Calculated properties

At the optB86b-vdW level, a bilayer of GaSe-type Ga2SSe (Se-Ga-Ga-S from the bottom) on HfS2 in AbC BccB stacking (sites lettered from the bottom, anions in capitals, strained to a common lattice) (remark: not checked against measurements) shows an electrostatic potential step (vacuum above minus below) of -217.6 mV, an interlayer shear mode of rigid layers of 11.8 cm-1 and an interlayer breathing mode of rigid layers of 29.0 cm-1.